{"formula": "gaseous Mo(CO)5(PMe3)⁻", "case": "doublet, in loosely held pieces, anion of: pentacarbonyl(trimethylphosphine)molybdenum", "xc": "ωB97X-D3(BJ)", "energy of zero-point vibrations [eV]": 4.198}